Calculated properties

DFT-HSE06 run on O_i point defect near the interface of a-SiO2 on a-InGaZnO4, 5.1 Å into the amorphous InGaZnO4 from interface 1, bonded to 1 O at charge +2, bonded to 1 Ga + 1 In + 1 Zn at charge 0 (remark: one site in one model; its depth differs with its charge; this method missed its lab check) finished: isotropic O-17 hyperfine coupling of the atom with the most spin (charge state +1) = -46.7 MHz